formula	symmetry	theory	min. optical phonon freq. at Γ (imag. as negative) [cm^-1]
GaAlNAs	Pmn21	MACE-MPA-0 (machine-learned potential)	81.66